Crystal, System, Functional, Remark, Mean bond length of Pb [Å], Shortest bond of Pb [Å], Effective coordination number of Pb, Largest displacement of Pb from its ideal site [Å], Mean bond length of Sr [Å], Shortest bond of Sr [Å]
Ruddlesden-Popper phase Sr4Ti3O10 with 2 Pb substituted for Sr in a cell of 2 formula units, "lowest-energy configuration found, relaxed to zero stress, space group P-1", r2SCAN+rVV10, not checked against measurements, 2.549, 2.368, 6.1, 0.15, 2.716, 2.531